DFT results

Task: estimate the ωB97M-V//ωB97X-D3(BJ) result for the gas-phase dissociative electron attachment e⁻ + SiI(OMe)3 → Si(OMe)3 + I⁻ (remark: not checked against measurements).
Answer: Eth (thermochemical, 0 K) 0.70 eV

Q: What does r2SCAN-D4//ωB97X-D3(BJ) give for the gas-phase dissociative ionization e⁻ + AsCl2(NEtMe) → AsCl(NEtMe) + Cl⁺ + 2 e⁻ (remark: not checked against measurements)?
A: The Eth (thermochemical, 0 K) is 16.36 eV.

Task: estimate the B2GP-PLYP-D3(BJ)//ωB97X-D3(BJ) result for the electron-induced cleavage of a free V(SH)2 molecule into neutral V(SH), the SH⁺ fragment ion and 2 outgoing electrons (remark: not checked against measurements).
Answer: Eth (thermochemical, 0 K) 13.81 eV

Task: estimate the r2SCAN-D4//ωB97X-D3(BJ) result for the gas-phase dissociative ionization e⁻ + Hmmp → (CH3)2COH + CH2OMe⁺ + 2 e⁻ (parent molecule: 1-methoxy-2-methyl-2-propanol).
Answer: Eth (thermochemical, 0 K) 10.30 eV

Task: estimate the B2GP-PLYP-D3(BJ)//ωB97X-D3(BJ) result for dissociative electron attachment to gas-phase SiH(OH) yielding Si(OH)⁻ + H (remark: not checked against measurements).
Answer: Eth (thermochemical, 0 K) 2.71 eV

Q: What does B2GP-PLYP-D3(BJ)//ωB97X-D3(BJ) give for the gas-phase ion-pair formation e⁻ + SnCpMe3 → SnMe3⁺ + Cp⁻ + e⁻ (remark: not checked against measurements)?
A: The Eth (thermochemical, 0 K) is 7.02 eV.

Q: What does ωB97M-V//ωB97X-D3(BJ) give for the gas-phase dissociative ionization e⁻ + SnH2(NMe2) → SnH(NMe2) + H⁺ + 2 e⁻ (remark: not checked against measurements)?
A: The Eth (thermochemical, 0 K) is 14.94 eV.

Q: What does ωB97M-V//ωB97X-D3(BJ) give for the electron-induced ion-pair dissociation of gaseous YCl3(PH3) into PH3⁺ and YCl3⁻ (remark: not checked against measurements)?
A: The Eth (thermochemical, 0 K) is 9.20 eV.

Q: What does ωB97M-V//ωB97X-D3(BJ) give for the gas-phase dissociative ionization e⁻ + AsH(OMe) → As(OMe) + H⁺ + 2 e⁻ (remark: not checked against measurements)?
A: The Eth (thermochemical, 0 K) is 16.30 eV.

Task: estimate the r2SCAN-D4//ωB97X-D3(BJ) result for the gas-phase ion-pair formation e⁻ + Al(hfac) → Al⁺ + hfac⁻ + e⁻ (hfac: hexafluoroacetylacetonato) (remark: not checked against measurements).
Answer: Eth (thermochemical, 0 K) 7.33 eV

Task: estimate the B2GP-PLYP-D3(BJ)//ωB97X-D3(BJ) result for dissociative electron attachment to gas-phase PO2I yielding PO2⁻ + I (remark: not checked against measurements).
Answer: Eth (thermochemical, 0 K) -1.16 eV

Task: estimate the ωB97M-V//ωB97X-D3(BJ) result for the gas-phase ion-pair formation e⁻ + ZrCl3(NEtMe) → ZrCl2(NEtMe)⁺ (rearranged) + Cl⁻ + e⁻ (remark: not checked against measurements).
Answer: Eth (thermochemical, 0 K) 8.03 eV

Q: What does B2GP-PLYP-D3(BJ)//ωB97X-D3(BJ) give for the gas-phase ion-pair process e⁻ + Al(SH)3 → Al(SH)2⁺ + SH⁻ + e⁻ (remark: not checked against measurements)?
A: The Eth (thermochemical, 0 K) is 8.84 eV.

Q: What does CCSD(T)//ωB97X-D3(BJ) give for I⁻ production by DEA to gas-phase CuI2 with CuI as the neutral fragment (remark: not checked against measurements)?
A: The Eth (thermochemical, 0 K) is -1.44 eV.

Q: What does ωB97M-V//ωB97X-D3(BJ) give for the reaction Nb(SiH3)F4(g) + e⁻ → NbF4⁺(g) + SiH3(g) + 2e⁻ (remark: not checked against measurements)?
A: The Eth (thermochemical, 0 K) is 10.01 eV.

Task: estimate the CCSD(T)//ωB97X-D3(BJ) result for the gas-phase ion-pair formation e⁻ + GaH2(OH) → GaH2⁺ + OH⁻ + e⁻ (remark: not checked against measurements).
Answer: Eth (thermochemical, 0 K) 9.89 eV